DFT results

At the r²SCAN level, Ga5N3O3 (space group No. 25) shows a maximum phonon frequency at Γ (simulation cell) of 859.8 cm⁻¹. At the GGA-PBEsol level, Ag4PdSr (space group No. 187) shows a c33 of 168.8 GPa, a c44 of 35.53 GPa, a ħω_p (directional average) of 5.327 eV, a ħω_p,ab of 5.080 eV, an ωp ∥ c of 5.789 eV and an orientation-averaged ρλ product of 15.37 10⁻¹⁶ Ω m². According to HSE, Cd2Zn2SSe3 (space group R3m) has a theoretical band gap of 1.63 eV. At the PET-OMat-S (machine-learned potential) level, Sr4IrRu (space group P4/mmm) (remark: doubtful: the cell and its end members may not have kept one structure) shows an enthalpy of mixing ΔH_mix from the Fm-3m end members Sr2Ir and Sr2Ru of -4.895 meV/atom. At the GGA-PBEsol level, Ti6Nb3NiPd2 (space group Cmmm) (+2.25% shear strain between [100] and [001]) (remark: without LO-TO splitting) shows a highest-frequency Γ mode without LO–TO splitting of 272 cm⁻¹. At the GGA-PBEsol level, MgSe (magnesium selenide) (space group No. 136) (+1.6% biaxial strain in the (100) plane) (remark: without LO-TO splitting) shows a highest-frequency Γ mode without LO–TO splitting of 306 cm⁻¹. According to r²SCAN, cubic perovskite cesium magnesium trichloride has a density ρ of 3.362 g/cm³, a mean nearest-neighbour (NN) spacing of 2.744 Å, a lattice parameter a of 5.068 Å and an average of the 6 shortest interatomic distances from the Mg site of 2.534 Å. Experiment gives CsMgCl3 (hexagonal, CsNiCl3 type, P63/mmc) a density of 3.07 g/cm³ (single crystal, directly measured density). According to DFT-LDA, AgCu2Al4 (space group I4/mmm) has a density of states N(E) averaged over approximately EF ± 0.2 eV of 0.302 states/eV per atom. At the GGA-PBEsol level, Zn2AuCa2 (space group No. 71) shows a formation energy from the elements of -0.46 eV/atom. At the r²SCAN level, Rh5Cu (space group P4/mmm) (at 4 GPa) shows a volume of 13.2 Å³ per atom. At the HSE level, BiAgCu (space group No. 186) (on the lattice of CuInBi) shows a density of states N(E) averaged over approximately EF ± 0.2 eV of 0.351 states/eV per atom. According to r²SCAN, ordered AlSnSe1.5S0.5 (space group No. 42) (-4.5% uniaxial strain along [010], other dimensions held) has a mean nearest-neighbour (NN) spacing of 2.470 Å, a minimum first-shell distance around Se of 2.396 Å and a distance from selenium to the furthest atom in its first coordination sphere of 2.420 Å. At the MACE-MPA-0 (machine-learned potential) level, GaNb5 (space group No. 10) (+1.5% uniaxial strain along [100]) (remark: without LO-TO splitting) shows a highest-frequency Γ mode without LO–TO splitting of 224 cm⁻¹. At the r²SCAN level, Al3Pt4Ti (space group No. 139) (on the lattice of TiRu4Al3) shows a mean nearest-neighbour (NN) spacing of 2.589 Å and an average of the 14 shortest interatomic distances from the Pt site of 2.774 Å. According to r²SCAN, ordered Ga0.25In0.75P (space group No. 31) (remark: without LO-TO splitting) has a highest-frequency Γ mode without LO–TO splitting of 359 cm⁻¹. At the GGA-PBEsol level, NbTaSnO6 (space group No. 8) shows a theoretical band gap of 1.86 eV.